DFT results

formula	space group	case	functional	result
diamond cubic Si	-	Zn_Si-Fe_i pair, charge -1, spin 3/2, about C3v symmetry, nucleus: Si with 4 Si at 2.34 to 2.37 Å, 4.44 Å from the atom with the most spin, mean of 6 alike	PBEsol on HSE06 geometries	spin-up minus spin-down electron count in the atom's Voronoi cell 0.013 electrons
3C-SiC	-	C_i defect, 3C polytype, charge +1, spin 1/2, about D2 symmetry, nucleus: Si with 4 C at 1.86 to 1.89 Å, 4.4 Å from the atom with the most spin, mean of 4 alike	r2SCAN on HSE06 geometries	spin-up minus spin-down electron count in the atom's Voronoi cell 0.011 electrons
baddeleyite-type HfO2	-	F_O-V_O pair, charge 0, spin 1/2, on the O site with 4 Hf at a mean 2.20 Å and the O site with 3 Hf at a mean 2.08 Å, about C1 symmetry, nucleus: Hf with 7 O at 2.04 to 2.26 Å, 5.75 Å from the atom with the most spin	r2SCAN on HSE06 geometries	spin-up minus spin-down electron count in the atom's Voronoi cell 0.010 electrons
alpha-quartz SiO2	-	Nb_Si defect, charge 0, spin 1/2, about C2 symmetry, nucleus: Si with 4 O at 1.61 Å, 3.22 Å from the atom with the most spin, mean of 2 alike	HSE	spin-up minus spin-down electron count in the atom's Voronoi cell 0.002 electrons; integrated p spin density inside the atomic PAW sphere 0.001 electrons; N_d↑ − N_d↓ in the atom's PAW sphere 0.001 electrons
β-Si3N4	P63/m	C on Si's site next to O on N's site, charge 0, spin 1/2, on the N site with 3 Si at a mean 1.73 Å, about Cs symmetry, nucleus: N with 1 C at 1.44 Å and 2 Si at 1.77 Å, 1.44 Å from the atom with the most spin	r2SCAN on HSE06 geometries	spin-up minus spin-down electron count in the atom's Voronoi cell 0.066 electrons